{"formula": "orthorhombic Co₂RhIr", "sg": "Pmm2, No. 25", "xc": "RPBE", "remark": "doubtful: it includes the strain energy of another functional's geometry", "Co₃Ir–Rh₃Ir mixing energy (Pmm2 endmembers as reference) [meV per atom]": 13.55}